Simulation summary

With DFT (r2SCAN), we obtain for La2PtGa7 (P4mm) an elastic modulus c11 of 122 GPa, an elastic modulus c12 of 66.6 GPa, an elastic modulus c13 of 62.7 GPa, an elastic modulus c33 of 139 GPa, an elastic modulus c44 of 44.4 GPa and an elastic modulus c66 of 42.1 GPa.

Calculations on BaBi3 (C2/m) with r2SCAN+rVV10 yield an elastic modulus c11 of 47.3 GPa, an elastic modulus c12 of 24.0 GPa, an elastic modulus c13 of 19.7 GPa, an elastic modulus c22 of 54.4 GPa, an elastic modulus c23 of 14.8 GPa and an elastic modulus c33 of 58.5 GPa.